Simulation summary

amorphous SiO₂ with 1.4 free OH groups per nm², one impact of a neutral 50 eV Ar atom, incident 75° off normal, on a line 1.09 Å from O 0.7 Å below the top and 0.87 Å from Si 1.7 Å below the top, slab at 0 K
functional: r2SCAN+rVV10 on r2SCAN geometries
remark: not checked against measurements; one trajectory, not a mean; a learned potential made the glass
residual energy change ΔE (relaxed slab and departed species at rest minus unperturbed slab and free projectile): 2.23 eV

Si(111), with one H on each top Si atom, after 5.2 exchanges per nm² of H for F, one impact of a neutral 50 eV Ar atom, incident along the normal, aimed at a point 0.1 Å from the highest Si atom, on a line that passes 0.10 Å from H 1.5 Å above the top and 0.10 Å from Si at the top, slab at 0 K
functional: RPBE on r2SCAN geometries
remark: not checked against measurements; one trajectory, not a mean
residual energy change ΔE (relaxed slab and departed species at rest minus unperturbed slab and free projectile): 8.99 eV